DFT results

(Al, Ta) co-doped monoclinic ZrO₂ (P21/c) with 6.25% Al and 6.25% Ta on the cation sites, epitaxial constraint: polar phase (001), biaxial strain 0%, orientation of lowest energy for this phase, 1 SQS, Zr₂₈Al₂Ta₂O₆₄
functional: DFT (LDA)
remark: not checked against measurements
ΔE vs. polar Pca21 film: -28.8 meV per formula unit

polar orthorhombic (Pca21) HfO2 with Ti on 12.5% of the cation sites, clamped to the polar phase's (111) plane at +2% biaxial strain, in its own lowest orientation, one quasi-random Hf28Ti4O64 cell
functional: HSE06 on r²SCAN+rVV10 geometries
remark: not checked against measurements
ΔE vs. polar Pca21 film: 0.0 meV per formula unit